Simulation summary

An O atom (neighbours Zn at 1.93 Å (which has 4 O), Zn at 1.94 Å (4 O), Zn at 1.95 Å (4 O), Zn at 1.97 Å (4 O)) in amorphous Ga-Zn-O with Ga:Zn = 1:5 (defect-free, melt-quenched sample 7, broadened by 1 eV, energy scale aligned to the experimental peak of ZnO) was studied in r2SCAN with half a core hole (remark: not checked against measurements; a learned potential made the glass), where its peak cross-section of the O K-edge absorption (1st of 2 peaks) equals 1.37 Mb and its peak cross-section of the O K-edge absorption (2nd of 2 peaks) equals 1.06 Mb.

Within LAK with a full core hole on r2SCAN geometries, an O atom (neighbours In at 2.09 Å (which has 5 O), In at 2.11 Å (6 O), In at 2.28 Å (6 O), In at 2.46 Å (6 O)) in amorphous In-Ga-O with In:Ga = 2:1 (defect-free, melt-quenched sample 6, broadened by 1 eV, energy scale aligned to the experimental peak of ZnO) (remark: not checked against measurements; a learned potential made the glass) is found to have a peak cross-section of the O K-edge absorption (1st of 4 peaks) of 1.16 Mb, a peak cross-section of the O K-edge absorption (2nd of 4 peaks) of 0.61 Mb, a peak cross-section of the O K-edge absorption (3rd of 4 peaks) of 0.67 Mb and a peak cross-section of the O K-edge absorption (4th of 4 peaks) of 0.45 Mb.